First-principles data

According to HSE12, Zr substituting for U in UWB4 (Cmmm) (1 in 4) has a density of states within about 0.4 eV of the Fermi energy of 0.226 states/eV per atom, a spin polarization ratio near the Fermi energy of -6.32 % and a largest atomic spin magnetic moment of 1.633 Bohr magnetons.
At the rev-vdW-DF2 level, cubic ordered Sr0.125Ca0.875 (Fm-3m) shows a density of states within about 0.4 eV of the Fermi energy of 1.247 states/eV per atom.
According to r2SCAN, a neutral Ni-on-Pd antisite in ScPdNi4 (F-43m) (24-atom cell) has a density of states within about 0.4 eV of the Fermi energy of 1.259 states/eV per atom.
According to r2SCAN, a neutral La-on-Ag antisite (La_Ag) in tetragonal La4Ag2O (I4/mmm) (35-atom simulation cell) has a density of states within about 0.4 eV of the Fermi energy of 0.825 states/eV per atom.
At the r2SCAN level, a neutral vacancy on the Nb sublattice (V_Nb) in trigonal NbMo2RuN4 (P3m1) (32-atom simulation cell) shows a density of states within about 0.4 eV of the Fermi energy of 0.505 states/eV per atom.
According to r²SCAN+SOC, trigonal ZrTa3V8 (P3m1) has a density of states within about 0.4 eV of the Fermi energy of 1.149 states/eV per atom.
According to rev-vdW-DF2, Hf2S2SeTe (Pm) has a density of states within about 0.4 eV of the Fermi energy of 0.165 states/eV per atom.
According to LDA, Ag substituting for Cu in Ca3Cu2Al7 (C2/m) (1 in 6) has a density of states within about 0.4 eV of the Fermi energy of 0.388 states/eV per atom.
At the r2SCAN level, a Sc atom occupying a Ti lattice site (Sc_Ti) in rhombohedral Ta5Ti2C7 (R-3m) (25% Sc substitution) shows a density of states within about 0.4 eV of the Fermi energy of 0.269 states/eV per atom.
At the HISS level, tetragonal MgPt2 (I41/amd) shows a density of states within about 0.4 eV of the Fermi energy of 0.291 states/eV per atom.
According to WC, a neutral Ta vacancy in TaWCr4 (F-43m) (24-atom cell) has a density of states within about 0.4 eV of the Fermi energy of 0.966 states/eV per atom.
According to PBEsol, a neutral vacancy on the Cs sublattice (V_Cs) in tetragonal CsCu4S3 (P4/mmm) (32-atom simulation cell) has a density of states within about 0.4 eV of the Fermi energy of 0.550 states/eV per atom.
At the LDA level, TaCu3Zn2 (P4/mmm) shows a density of states within about 0.4 eV of the Fermi energy of 0.418 states/eV per atom.
At the HISS level, Pt substituting for Ru in L12 NbRu3 (Pm-3m) (1 in 24) shows a density of states within about 0.4 eV of the Fermi energy of 0.758 states/eV per atom.
According to r²SCAN+rVV10, tetragonal Sc2FeAu (P4/mmm) has a density of states within about 0.4 eV of the Fermi energy of 0.487 states/eV per atom.
According to LDA (VWN), a C atom occupying a Si lattice site (C_Si) in hexagonal Ti5Si3 (P63/mcm) (16.7% C substitution) has a density of states within about 0.4 eV of the Fermi energy of 0.721 states/eV per atom.
According to HSE06, hexagonal Ag12Al5Ga (P-62m) has a density of states within about 0.4 eV of the Fermi energy of 0.245 states/eV per atom and an excess enthalpy over a mechanical mixture of P-62m Ag2Al and P-62m Ag2Ga of 1.202 meV atom⁻¹.
According to BEEF-vdW, a neutral Ni-on-Ru antisite (Ni_Ru) in tetragonal WRuNi2 (P4/mmm) (32-atom simulation cell) has a density of states within about 0.4 eV of the Fermi energy of 0.829 states/eV per atom.
According to r2SCAN, a neutral As-on-Co antisite (As_Co) in orthorhombic Sc5Co2As (Fmmm) (32-atom simulation cell) has a density of states within about 0.4 eV of the Fermi energy of 0.858 states/eV per atom.
According to r2SCAN, a neutral vacancy on the Ge sublattice (V_Ge) (10-fold site) in monoclinic ordered Hf0.25Ti0.75Ge0.5Si1.5 (C2) (36-atom simulation cell) has a density of states within about 0.4 eV of the Fermi energy of 0.406 states/eV per atom.
According to OFR2, Ga substituting for Zn in ZnNi2Se4 (I41/amd) (1 in 4) has a density of states within about 0.4 eV of the Fermi energy of 0.627 states/eV per atom.
According to r²SCAN+D3(BJ), a neutral C-on-S antisite (C_S) in trigonal Hf8C3N3S2 (P-3m1) (48-atom simulation cell) has a density of states within about 0.4 eV of the Fermi energy of 0.245 states/eV per atom.
At the r²SCAN+D3(BJ) level, a neutral V vacancy (site 1 of 2) in V3W5 (P4/mmm) (32-atom cell) shows a density of states within about 0.4 eV of the Fermi energy of 0.676 states/eV per atom.
At the r²SCAN+D3(BJ) level, D022 TaPd3 shows a density of states within about 0.4 eV of the Fermi energy of 0.367 states/eV per atom.